Simulation summary

Calculations on an F atom (in ClF2; bonded to Cl, and to Hf of the surface) of reacted ClF3 (split into ClF2 (on Hf and O) and F (on Hf)) on hydroxylated monoclinic HfO2(001), with 7.6 bridging OH per nm² (coverage 0.95 per nm²) with HSE06 ΔSCF on r2SCAN+rVV10 geometries (remark: not checked against measurements; other products may be lower) yield a F 1s binding energy shift with respect to the mean F bonded to Cl in the free ClF3 molecule (3 atoms) of -3.02 eV. With RPBE ΔSCF on r2SCAN+rVV10 geometries, we obtain for an F atom (bonded to Si, and to Ir of the surface) of intact adsorbed SiMe3F on O-covered Ir(111) (0.25 ML, fcc sites, 2×2) (areal coverage of 0.98 per square nanometer) (remark: not checked against measurements) a core-level F 1s binding-energy shift (relative to F bonded to Si in gaseous SiMe3F, after adding the adsorbate-free surface's work function) of -0.83 eV. With PBEsol ΔSCF on r2SCAN+rVV10 geometries, we obtain for an F atom (in F5W; bonded to W, and to In of the surface; one of 2 alike) of the adsorbed product of the step O-H* + WF6 → O-WF5* + HF on hydroxylated bixbyite In2O3(111), with 3.4 bridging OH per nm² (coverage 0.56 per nm²) (remark: not checked against measurements; the product may have lower forms) a F 1s XPS chemical shift referenced to the F atom bonded to W in the free WF6 molecule of -3.05 eV. With PBEsol ΔSCF on r2SCAN+rVV10 geometries, we obtain for an F atom (bonded to Ta; F-Ta 1.88 Å; one of 3 alike) of intact adsorbed TaF5 on bare Si(100), with buckled dimers (p(2×2)) (coverage 0.85 per nm²) (remark: not checked against measurements; partly dissociated, with a bond stretched by over 18%; less sure, as electrons probably drifted into a level that the hole pulls down) a F 1s binding energy shift with respect to the mean F bonded to Ta in the free TaF5 molecule (5 atoms) of -2.55 eV. With r2SCAN ΔSCF on r2SCAN+rVV10 geometries, we obtain for an F atom (in C4F4; bonded to C; F-C 1.37 Å; one of 2 alike) of reacted hexafluorobutadiene (split into 2 × F (on Al) and C4F4 (on Al and Ni)) on bare NiAl(110) (coverage 1.08 per nm²) (remark: not checked against measurements; other products may be lower) a core-level F 1s binding-energy shift (relative to F bonded to C in gaseous C4F6, a weighted mean over 6 such atoms, after adding the adsorbate-free surface's work function) of -3.80 eV, an initial-state part of the F 1s shift (relative to F bonded to C in gaseous C4F6, a weighted mean over 6 such atoms, after adding the adsorbate-free surface's work function) of -0.89 eV and a final-state (screening) part of the F 1s shift (relative to F bonded to C in gaseous C4F6, a weighted mean over 6 such atoms, after adding the adsorbate-free surface's work function) of -2.91 eV. With HSE06 ΔSCF on r2SCAN+rVV10 geometries, we obtain for an F atom (in F4Mo; bonded to Mo, and to Al of the surface; F-Mo 2.17 Å, F-surface Al 1.79 Å; one of 2 alike) of reacted MoF6 (split into F4Mo (on Al and N) and 2 × F (on Al)) on bare AlN(10-10) (coverage 1.08 per nm²) (remark: not checked against measurements; other products may be lower; less sure, as electrons probably drifted into a level that the hole pulls down) a F 1s XPS chemical shift referenced to the F atom bonded to Mo in the free MoF6 molecule of -2.57 eV. Calculations on an F atom (bonded to Xe, and to Zr of the surface) of intact adsorbed XeF2 on bare m-ZrO2(-111) surface (areal coverage of 0.75 per square nanometer) with PBEsol ΔSCF on r2SCAN+rVV10 geometries (remark: not checked against measurements; at best metastable, as a reacted form is lower; less sure, as electrons probably drifted into a level that the hole pulls down) yield a F 1s XPS chemical shift referenced to the F atom bonded to Xe in the free XeF2 molecule of -1.04 eV. Calculations on an F atom (bonded to Xe) of intact adsorbed XeF2 on bare anatase TiO2(101) (coverage 0.86 per nm²) with HSE06 ΔSCF on r2SCAN+rVV10 geometries (remark: not checked against measurements; at best metastable, as a reacted form is lower; less sure, as electrons probably drifted into a level that the hole pulls down) yield a F 1s XPS chemical shift referenced to the F atom bonded to Xe in the free XeF2 molecule of -0.18 eV. With PBEsol ΔSCF on r2SCAN+rVV10 geometries, we obtain for an F atom (in ClF, which has no bond to the surface; bonded to Cl) of reacted ClF3 (split into ClF (with no bond to the surface) and 2 × F (on Si)) on 4H-SiC(0001), with one H on each top Si atom (coverage 1.02 per nm²) (remark: not checked against measurements; other products may be lower; less sure, as electrons probably drifted into a level that the hole pulls down; a charge-transfer final state, so the main line may lie higher) a F 1s binding energy shift with respect to the mean F bonded to Cl in the free ClF3 molecule (3 atoms) of -4.18 eV. Calculations on an F atom (bonded to C, and to Mg of the surface) of intact adsorbed hexafluoroacetylacetone (enol) on clean MgO(100) surface (areal coverage of 0.71 per square nanometer) with HSE06 ΔSCF on r2SCAN+rVV10 geometries (remark: not checked against measurements; at best metastable, as a reacted form is lower; a bond of the surface opens) yield a F 1s binding energy shift relative to F bonded to C in gas-phase hexafluoroacetylacetone (1.32 Å from its heavy neighbor) of -1.65 eV. With r2SCAN ΔSCF on r2SCAN+rVV10 geometries, we obtain for an F atom (bonded to Ge of the surface; F-surface Ge 1.77 Å) of reacted SF4 (split into F2S (on Ge) and 2 × F (on Ge)) on bare (100)-oriented germanium surface with asymmetric dimers in a primitive (2×2) pattern (areal coverage of 0.78 per square nanometer) (remark: not checked against measurements; other products may be lower) a F 1s binding energy shift with respect to the mean F bonded to S in the free SF4 molecule (4 atoms) of -5.44 eV, an initial-state contribution to the F 1s core-level shift relative to F bonded to S in gaseous SF4, a mean over 4 such atoms of -2.73 eV and a fluorine 1s shift, final-state (screening) part, relative to F bonded to S in gaseous SF4, averaged over 4 such atoms of -2.71 eV. With HSE06 ΔSCF on r2SCAN+rVV10 geometries, we obtain for an F atom (in F4S, which has no bond to the surface; bonded to S; one of 2 alike) of reacted SF6 (split into F4S (with no bond to the surface) and 2 × F (on Si)) on Si0.5Ge0.5(100) surface with OH bound to the Si atom and H to the Ge atom of each dimer, on alternating sides of the row (areal coverage of 0.82 per square nanometer) (remark: not checked against measurements; one random arrangement of the alloy; other products may be lower; less sure, as electrons probably drifted into a level that the hole pulls down) a F 1s XPS chemical shift referenced to the F atom bonded to S in the free SF6 molecule of -2.03 eV. With PBEsol ΔSCF on r2SCAN+rVV10 geometries, we obtain for an F atom (in ClF2; bonded to Cl, and to Zn of the surface) of reacted ClF3 (split into ClF2 (on O and Zn) and F (on Zn)) on hydroxylated wurtzite ZnO(0001), with 5.6 bridging OH per nm² (coverage 0.92 per nm²) (remark: not checked against measurements; the slab has an unscreened polarization field; other products may be lower; less sure, as electrons probably drifted into a level that the hole pulls down) a F 1s binding energy shift with respect to the mean F bonded to Cl in the free ClF3 molecule (3 atoms) of -5.63 eV. With RPBE ΔSCF on r2SCAN+rVV10 geometries, we obtain for an F atom (bonded to Ru of the surface; F-surface Ru 2.10 Å) of reacted ClF3 (split into ClF2 (on Ru) and F (on Ru)) on 1 ML H(fcc)/Ru(0001) (areal coverage of 0.99 per square nanometer) (remark: not checked against measurements; other products may be lower) a ΔEB(F 1s) + Φ(adsorbate-free surface), relative to the average over 3 F bonded to Cl in gaseous ClF3 of -5.62 eV. With r2SCAN ΔSCF on r2SCAN+rVV10 geometries, we obtain for an F atom (in C5H2F5O2; bonded to C, and to Ti of the surface) of reacted hexafluoroacetylacetone (enol) (split into C5H2F5O2 (on Ti) and F (on Ti)) on clean TiN(100) surface (areal coverage of 0.86 per square nanometer) (remark: not checked against measurements; other products may be lower) a core-level F 1s binding-energy shift (relative to F bonded to C in gaseous Hhfac, F-C 1.35 Å, after adding the adsorbate-free surface's work function) of -3.64 eV, an initial-state part of the F 1s shift (relative to F bonded to C in gaseous Hhfac, F-C 1.35 Å, after adding the adsorbate-free surface's work function) of -1.01 eV and a final-state (screening) part of the F 1s shift (relative to F bonded to C in gaseous Hhfac, F-C 1.35 Å, after adding the adsorbate-free surface's work function) of -2.63 eV. Calculations on an F atom (in F4W; bonded to W) of the adsorbed product of the step WF5* → WF4* + F* (earlier: WF6 dissociates at its bond to F) on clean W(110) (areal coverage of 0.88 per square nanometer) with RPBE ΔSCF on r2SCAN+rVV10 geometries (remark: not checked against measurements; the product may have lower forms) yield a ΔBE(F 1s) vs. F bonded to W in WF6(g) (adsorbate-free surface work function Φ added) of -3.82 eV.